Calculations on La$_3$RuSn [Pm$\bar{3}$m] (2 GPa) with HSE12s yield an electronic density of states near the Fermi level (within about 0.2 eV) of 0.406 states/eV per atom.
With r²SCAN, we obtain for W3Mo2N5 [Cm] (+1% biaxial strain in the (001) plane, other dimensions held) an electronic density of states near the Fermi level (within about 0.2 eV) of 0.525 states/eV per atom, an E$_{strained}$ − E$_{unstrained}$ of 5.222 meV/atom and a mean in-plane stress (negative in compression) of 8.439 GPa.
Calculations on Co$_3$Cu$_2$ [R$\bar{3}$m] with GGA-PBEsol yield an electronic density of states near the Fermi level (within about 0.2 eV) of 0.853 states/eV per atom, a spin polarization near E$_F$ of -61.65 % and a max. atomic spin moment m$_s$ of 1.681 Bohr magnetons.
Calculations on YNb2Ru3 [P4/mmm] with r2SCAN+rVV10 yield an electronic density of states near the Fermi level (within about 0.2 eV) of 0.796 states/eV per atom.
Calculations on Fe$_5$Pt$_2$PdNi$_2$ [P4/mmm] with r²SCAN yield an electronic density of states near the Fermi level (within about 0.2 eV) of 0.614 states/eV per atom, a spin polarization near E$_F$ of -54.66 % and a max. atomic spin moment m$_s$ of 3.118 Bohr magnetons.
With HSE, we obtain for TiNi$_6$Ga [P4/mmm] an electronic density of states near the Fermi level (within about 0.2 eV) of 0.480 states/eV per atom.
Calculations on Ag$_4$Ru$_5$ [I4/mmm] with mBEEF yield an electronic density of states near the Fermi level (within about 0.2 eV) of 0.849 states/eV per atom.
With HSE, we obtain for TaNbMo2 [Pmmm] (-3% biaxial strain in the (010) plane, other dimensions held) an electronic density of states near the Fermi level (within about 0.2 eV) of 0.532 states/eV per atom, a ⟨v$_F$⟩ of 7.974 10⁵ m/s, an E$_{strained}$ − E$_{unstrained}$ of 49.75 meV/atom and a mean in-plane stress (negative in compression) of -17.73 GPa.